Within PBE+D3(BJ), the (0 1 0) face of MgSiSb₂ in No. 33 (4.5 Å thick layer) is found to have a calculated band gap of 0.85 eV.
The (1 0 0) face of HfTiO₄ (hafnium titanate) in No. 51 (7.8 Å thick layer) was studied in PBE, where its calculated band gap equals 2.37 eV. Experimentally, HfTiO4 (orthorhombic, Pbcn) has an optical gap of 3.42 eV (film, as deposited, indirect allowed transition, XPS Hf:Ti 0.48:0.52, optical absorption).
The (0 1 0) face of SnGe₄STe₄ in No. 8 (6.3 Å thick layer) was studied in LDA, where its calculated band gap equals 0.64 eV.
NiIrSi₄ in No. 166 was studied in r2SCAN, where its calculated band gap equals 0.00 eV.
The (1 0 0) face of low-temperature Sn₂Ni₃ (7.1 Å thick layer) was studied in PBEsol, where its calculated band gap equals 0.00 eV.
An isolated sheet of Sn₄Se₅S₃ in No. 8 (layer number N = 1) was studied in HSE06@PBE, where its calculated band gap equals 1.45 eV.
Within rVV10, the (1 1 0) face of Cu₂AuTi in No. 123 (8.9 Å thick layer) is found to have a calculated band gap of 0.00 eV.
Within HSE06@PBE, the (0 0 1) face of Ge₄Si in No. 12 (H-passivated thin film, t = 11.0 Å) is found to have a calculated band gap of 1.83 eV. In the lab, bulk Ge0.8Si0.2 (alloy, Fd-3m) shows a band gap of 0.86 eV (single crystal).
Cd₃SeTe₂ in No. 44 was studied in HSE06@PBE, where its calculated band gap equals 1.33 eV.
Within RPBE+D3, Ga₃InSe₄ in No. 8 is found to have a calculated band gap of 0.69 eV.
Within PBE0@PBE, Ge3SnSi2N8 in Pm is found to have a calculated band gap of 4.13 eV.
The (1 0 0) face of rutile titanium dioxide in No. 136 (11.5 Å thick layer) was studied in WC, where its calculated band gap equals 2.07 eV. Experiment gives bulk TiO2 (rutile, P42/mnm) a band gap of 3.03 eV.
The (1 1 0) face of NbTi in No. 141 (9.1 Å thick layer) was studied in PBEsol, where its calculated band gap equals 0.00 eV.
Within PBE, the (0 1 0) face of AlIn₂Cu₃O₆ in No. 12 (4.8 Å thick layer) is found to have a calculated band gap of 0.30 eV.
Within HSE06@PBE, the (0 1 0) face of beta-silver aluminate (6.9 Å thick layer) is found to have a calculated band gap of 2.38 eV. As measured, bulk AgAlO2 (orthorhombic β, Pna21) has a band gap of 2.95 eV.
Within PBE+D3(BJ), the (1 1 0) face of Ca₂SrF₆ in No. 71 (9.8 Å thick layer) is found to have a calculated band gap of 6.53 eV.
Within PBEsol, Hf3O8 in Cmmm is found to have a calculated band gap of 0.00 eV.
The (3 1 1) face of alpha-tin (H-passivated thin film, t = 12.0 Å) was studied in AM05, where its calculated band gap equals 0.45 eV. Experimentally, bulk Sn (α, Fd-3m) has a band gap of 0.0 eV (0 K).
SnZrHf₂O₈ in No. 121 was studied in GW (G0W0@PBE), where its calculated band gap equals 5.06 eV.
Within r2SCAN, a (010) film of TiVS2 (about 12 Å thick (on the ordered crystal's own axes)) is found to have a calculated band gap of 0.00 eV.
The (001) surface of ZnS in P42/mnm (11.4 Å film) was studied in HSE06@PBE, where its calculated band gap equals 3.58 eV. In experiments on bulk ZnS (zincblende, F-43m), the band gap is 3.54 eV (300 K, direct).
Within revPBE, the (1 0 0) face of Fe₂SrO₃ in No. 65 (7.7 Å thick layer) is found to have a calculated band gap of 0.00 eV.
Within PBE, BiIn₂P in No. 99 is found to have a calculated band gap of 0.00 eV.
The (1 1 0) face of chalcopyrite silver indium telluride (6.7 Å thick layer) was studied in HSE06@PBE, where its calculated band gap equals 1.29 eV. As measured, bulk AgInTe2 (chalcopyrite, I-42d) has a band gap of 0.96 eV.